Computed values

hexagonal Ru₆AgNi (P6̄m2) by vdW-DF-C09 -> density of states N(E) averaged over approximately E_F ± 0.2 eV 1.520 states/eV per atom
rhombohedral TiTaC₂ (R3̄m) by WC -> density of states N(E) averaged over approximately E_F ± 0.2 eV 0.294 states/eV per atom, ⟨v_F⟩ 6.771 10⁵ m/s
orthorhombic CoPbH₃ (Cmcm), +1.2% equibiaxial strain in (010) by rVV10 -> density of states N(E) averaged over approximately E_F ± 0.2 eV 0.474 states/eV per atom, strain energy 1.462 meV/atom, mean in-plane stress σ_∥ (positive = tensile) 1.634 GPa
tetragonal La₆PbSn (P4/mmm) by PBE+SOC -> density of states N(E) averaged over approximately E_F ± 0.2 eV 1.381 states/eV per atom